Calculated properties

- FeRuCe₂Si₂ (P4̄m2, #115): PBEsol (remark: doubtful) density of states within about 0.2 eV of the Fermi level 1.494 states/eV per atom, spin polarisation near the Fermi level 39.13 %
- ordered Ta₀.₅Nb₀.₅C (P6̄m2, #187), +1.6% equibiaxial strain in (0001), other strain components zero: PBE density of states within about 0.2 eV of the Fermi level 0.449 states/eV per atom, mean Fermi velocity 6.077 10⁵ m/s, energy relative to the unstrained cell 11.79 meV/atom, mean in-plane stress, positive in tension 8.520 GPa
- MoNbSSe₃ (P3m1, #156), +2% uniaxial deformation along [11̄00]: PBE density of states within about 0.2 eV of the Fermi level 0.459 states/eV per atom
- ordered Hf₀.₂₅Zr₀.₂₅Ti₀.₅Si (Pmmm, #47): WC density of states within about 0.2 eV of the Fermi level 0.532 states/eV per atom